According to r²SCAN, the (110) surface of Zr$_3$Pd$_2$Al intermetallic (P4/mmm, No. 123) (8.5 Å thick film) has a work function of 3.8 eV.
According to r2SCAN+D3(BJ), a sheet of ScTeSe4 (C2/m) (3 layers) (remark: doubtful: the cells may differ in a second way, such as a distortion that only some of them made, so their differences needn't come from the stated change) has a work function of 6.0 eV.
At the r2SCAN+rVV10 level, the (100) surface of SrZn2Sn2 (P21/m) (4.7 Å film) shows a work function of 3.8 eV.
At the PBEsol level, a (010) surface slab of ruthenium palladium oxide (RuPdO$_4$) (thickness ≈ 10 Å, indexed as {110} in the underlying tetragonal cell, N substituted for the outermost O) shows a work function of 5.7 eV.
At the LDA level, the (010) surface of niobium cobalt boride (NbCoB$_2$) (Pnma, No. 62) (4.7 Å thick film) shows a work function of 4.6 eV.
At the r2SCAN+rVV10 level, the (010) surface of platinum nickel germanide (Pt$_5$NiGe$_3$) (Amm2, No. 38) (11.5 Å thick film) shows a work function of 5.1 eV.
According to PBEsol, the (110) surface of TiV$_2$Mo intermetallic (F-43m, No. 216) (4.3 Å thick film) has a work function of 4.5 eV.
According to r²SCAN, the (10-10) surface of La$_6$Co$_2$Ni intermetallic (P-31m, No. 162) (11.9 Å thick film) has a work function of 2.8 eV.
According to WC, the (100) surface of BaGa3Al (I4mm) (9.1 Å film) has a work function of 3.5 eV.
At the r²SCAN level, the (311) surface of Sr$_2$Rh intermetallic (Fm-3m, No. 225) (10.9 Å thick film) (remark: doubtful: the cells may differ in a second way, such as a distortion that only some of them made, so their differences needn't come from the stated change) shows a work function of 2.5 eV.
At the HSE06 level, the (100) surface of WPd3 (Pmmn) (9.0 Å film) shows a work function of 5.1 eV.
According to r²SCAN, the (100) surface of Y$_2$Zn$_2$Al intermetallic (P4/mbm, No. 127) (13.8 Å thick film) has a work function of 2.9 eV.
According to HSE06, the (100) surface of Ir2Co (C2/m) (18.6 Å film) has a work function of 5.0 eV.
According to WC, the (001) surface of scandium platinum germanide (ScPtGe) (Pnma, No. 62) (3.7 Å thick film) has a work function of 3.0 eV.
According to r²SCAN, the (100) surface of CaGa$_3$Al intermetallic (I4mm, No. 107) (10.8 Å thick film) has a work function of 3.9 eV.
According to HSE06, the (11-20) surface of SrAuBi intermetallic (P-6m2, No. 187) (7.2 Å thick film) (remark: doubtful: the k-mesh, or the interpolation on it, may be too coarse) has a work function of 3.4 eV.